Compound, Symmetry, System, Method, Remark, Result
a-InZnO (In:Zn = 5:1), -, "Zn atom (bonded to 4 O; 3.36 Å from the defect) at an O vacancy (charge 0; the missing O was bonded to 3 In; nearest metals In at 1.8 Å, In at 1.9 Å, In at 2.2 Å, Zn at 3.4 Å and Zn at 3.5 Å)", LAK on r²SCAN geometries, such values missed their lab check; a learned potential made the glass; it may ionize in a larger cell; includes a lasting rearrangement of the glass, quadrupole coupling C_Q of ⁶⁷Zn 14.5 MHz
amorphous In-Zn oxide (In:Zn = 2:1), -, "In atom (with a share of the trapped electrons; neighbours O at 2.05, 2.08 and 2.14 Å; nearest metal In at 2.78 Å; 5.04 Å from the defect) at interstitial H (charge -1; as a hydroxyl; nearest metals Zn at 2.4 Å, In at 2.5 Å, Zn at 2.8 Å, Zn at 2.8 Å and Zn at 2.9 Å)", r²SCAN ΔSCF, "not checked against measurements; a learned potential made the glass; it may ionize in a larger cell; metals trap two of the electrons, and in HSE06 such forms are almost never as stable as charge +1; includes a lasting rearrangement of the glass; without the cell's charged background, about 0.2 eV higher per unit of positive charge", core-level In 3d binding-energy shift (relative to its element's mean in the defect-free film) -0.04 eV
Ge on Si's site near the interface of SiO2 on Si0.5Ge0.5(001) strained to Si, -, "a-SiO₂ side, 5.8 Å from interface 1, site with 4 O nearest neighbors", HSE06, one site in one model, "net spin moment (charge state 0) 0.00 μB; length of the Ge atom's shortest bond, to O (charge state 0) 1.726 Å; intrinsic atomic orbital (IAO) charge of the Ge atom (charge state 0) 1.72 e"
N on Si's site with added H near the interface of SiO2 on Si0.75Ge0.25(001) strained to Si, -, at a depth of 8.1 Å in the Si₀.₇₅Ge₀.₂₅ from interface 1, r2SCAN, one site in one model; the passivant doesn't stay bonded at the defect; not checked against measurements, binding energy (positive if bound) relative to a free H atom (charge 0 before and after) 2.76 eV; binding energy (positive if bound) relative to a free H atom (Fermi level at the VBM of Si0.75Ge0.25) 2.76 eV; binding energy (positive if bound) relative to a free H atom (Fermi level at mid-gap of Si0.75Ge0.25) 2.76 eV; binding energy (positive if bound) relative to a free H atom (Fermi level at the CBM of Si0.75Ge0.25) 2.49 eV
"α-AlF₃(011̄2), six-coordinated site", -, "reaction Al(CH3)* + F* + CH4(g) → Al(CH3)2* + HF(g) at a top Al atom (originally bonded to 6 F), cell area 1.92 nm²", RPBE//r²SCAN+rVV10, not checked against measurements, reaction energy of the ligand's uptake 2.85 eV
a-GaZnO (Ga:Zn = 1:5), -, "Zn atom (bonded to 5 O; 3.73 Å from the defect) at an O vacancy (charge 0; the missing O was bonded to 2 Ga and 1 Zn; nearest metals Ga at 1.3 Å, Ga at 1.5 Å, Zn at 2.6 Å, Zn at 3.1 Å and Zn at 3.1 Å)", LAK on r²SCAN geometries, such values missed their lab check; a learned potential made the glass, quadrupole coupling C_Q of ⁶⁷Zn 29.3 MHz
adsorbed TiCl₄ on the aluminum-terminated (110) surface of Al₃Ti already bearing 7.1 CH₃ per square nanometer, -, A = 1.4 nm², rev-vdW-DF2, the layer has a lower arrangement that the search missed; the layer is metastable, work function change on adsorption 0.24 eV; highest harmonic wavenumber of the adsorbate 483 cm-1
"elementary step HN(CH₃)₂* → N(CH₃)₂* + H* on the Al/Cu-terminated η2-CuAl(001) surface, with cell axes ordered b < c < a", -, -, r²SCAN+rVV10//rev-vdW-DF2, the same calculation in rev-vdW-DF2 missed its lab check, activation barrier from the adsorbed reactant 1.22 eV; energy of the transition state relative to the gas-phase reactant -0.30 eV
(101) surface of α-cristobalite SiO₂ with 4.9 Q³ silanols/nm², -, "band of the bend of OH bonded to Si (one mode per cell) at the reacting site after the step O-SiMe3* + GaMe3 → O-GaMe2* + SiMe4 (earlier: SiMe3(NMe2) binds at O-H and loses NMe2 as HNMe2), simulation cell of 1.6 nm²", PBEsol, "not checked against measurements; the product may have lower forms; rough, from few k-points", "infrared intensity (per cell, summed over both in-plane directions) 36 km/mol"
4H-SiC, P63mc, "As on Si's site next to a vacancy of Si, 4H polytype, charge -3, on the Si site with 4 C at 1.88 to 1.89 Å and the Si site with 4 C at 1.89 to 1.90 Å", r2SCAN, -, Bader charge of C (one atom 1.2 Å from the defect's centre) -2.07 e; Bader charge of C (one atom 2.2 Å from the defect's centre) -2.27 e; Bader charge of C (mean over 2 atoms 2.6 Å from the defect's centre) -2.65 e; Bader charge of Si (mean over 2 atoms 2.6 Å from the defect's centre) 2.76 e; Bader charge of Si (mean over 2 atoms 2.7 Å from the defect's centre) 2.73 e; Bader charge of C (mean over 2 atoms 3.1 Å from the defect's centre) -2.31 e
interstitial O near the Al₂SiO₅/GaN(0001) interface, -, "1.3 Å into the GaN from interface 2, the N face, (000-1), of GaN against Al2SiO5, bonded to 4 Ga at charge +2, bonded to 3 Ga at charge -2", HSE06, one site in one model; a metastable level; includes a wider rearrangement of the stack; this method missed its lab check; includes rebonding, vertical level above valence band of GaN (charge -1 to 0) 0.26 eV; relaxation energy after the vertical transition (charge -1 to 0) 2.53 eV; mass-weighted displacement ΔQ between the charge states (0/-1) 8.1 amu^½ Å
(1̄11)-oriented monoclinic ZrO₂ after surface hydroxylation (4.5 × 10¹⁴ OH/cm² in bridging sites), -, "N atom (in C7H10NZr; bonded to 2 C and Zr, and to Zr of the surface) of the adsorbed product of the step O-Zr(C5H5)(NMe2)2* → O-Zr(C5H5)(NMeCH2)* + HNMe2 (earlier: ZrCp(NMe2)3 binds at O-H and loses NMe2 as HNMe2), coverage 0.75 × 10¹⁴ cm⁻²", HSE06 ΔSCF on r²SCAN+rVV10 geometries, "its lab check passed, but had no case like this; the product may have lower forms", "core-level N 1s binding energy (from the vacuum level of the adsorbate-free surface, calibrated to one measured line) 402.30 eV"
Ge–Ge oxidation by H₂O₂(aq) in the Ge(GeH₃)(OH)F-GeH₃ cluster model of Ge, -, "stepwise oxidative pathway, 1 M etchant, 3 added explicit waters", B3LYP-D4/C-PCM, this method missed its lab check; ωB97M-V's barriers for Ge and SiGe are far above those from measured etch rates, Gibbs energy rise at 25 °C (between the two points that set ωB97M-V's barrier) 99.1 kJ/mol
CH3CCHCCH adsorbed on Al-terminated Ni2Al3(10-11), -, -, optB88-vdW//rev-vdW-DF2, the same calculation in rev-vdW-DF2 missed its lab check, formation energy (against CH4(g) and H2(g)) 4.44 eV
zircon-type HfSiO₄, -, "Hᵢ–La_Hf complex, charge +2, spin 1, about C1 symmetry, nucleus: O with 1 Si at 1.64 Å and 1 Hf at 2.07 Å, 6.67 Å from the atom with the most spin", r²SCAN on HSE06 geometries, the defect's images may have set the spin's place, quadrupole coupling eQVzz/h of ¹⁷O -7.41 MHz; net spin on the atom (in its Voronoi cell) 0.480 electrons
inward diffusion of F at the stepped Mo(321) surface, -, "the most weakly bound atom of an adsorbed layer of 10.8 F atoms/nm² (6 per cell), with the others left on the surface, from its most stable site up to 2.15 Å deep to that 2.15 to 4.3 Å deep", r²SCAN+rVV10 + harmonic transition-state theory on rescaled rev-vdW-DF2 geometries and vibrations, not checked against measurements, log10 of the rate constant in s⁻¹ (200 °C) 4.0; log10 of the rate constant in s⁻¹ (300 °C) 5.6; log10 of the rate constant in s⁻¹ (400 °C) 6.6